Formula	Case	Method	Remark	Result
amorphous In-Ga-Zn-O (In:Ga:Zn = 4:1:1)	Zn atom (bonded to 5 O at 1.90 to 2.48 Å), no defects, quench #4	DFT-r2SCAN	such values missed their lab check; a learned potential made the glass	⁶⁷Zn quadrupolar coupling constant C_Q 39.4 MHz; η (EFG) 0.70
amorphous In-Ga-Zn oxide (In:Ga:Zn = 1:1:4)	Zn atom (bonded to 4 O; 2.53 Å from the defect) at an O vacancy holding one H (charge +1; as H on metal; the missing O was bonded to 1 In and 3 Zn; nearest metals Zn at 1.7 Å, Zn at 1.9 Å, In at 2.2 Å, Zn at 2.5 Å and Ga at 3.6 Å)	HSE06 on r2SCAN geometries	such values missed their lab check; a learned potential made the glass	⁶⁷Zn quadrupolar coupling constant C_Q 26.9 MHz